Simulation summary

formula	space group	theory	theoretical band gap [eV]
LiAg3In2Cl6	C2	HSEsol	3.35